Computed values

Formula; Space group; Case; Functional; Remark; Electronic density of states near the Fermi level (within about 0.4 eV) [states/eV per atom]
cubic V6WGe; #200; neutral Vac_Ge defect, 32-atom cell; PBEsol; -; 1.101
Ca3Sc3ZnS8; R-3m; N substituting for S (6-fold site), 1 in 16; HSE12; -; 0.133
SnPbSi4CGe5; R3; -; vdW-DF-cx; -; 0.195
cubic Nb9Mo7; #221; Hf_Mo defect (site 2 of 3), 1 in 14; r²SCAN; -; 0.830
monoclinic Ca3Mg7Ag4; #12; Pb_Mg defect (site 4 of 4), 1 in 21; MS1; -; 0.493
orthorhombic Sc2Nb3Ge3; #38; Sb_Ge defect (site 2 of 4), 1 in 12; r²SCAN; -; 0.504
monoclinic BaZnIn; #12; -; SG4; -; 0.692
trigonal TaWN2; #156; Se_N defect (next to 4 W), 6.25% Se; AM05; doubtful: the cells may differ in a second way, such as a distortion that only some of them made, so their differences needn't come from the stated change; 0.406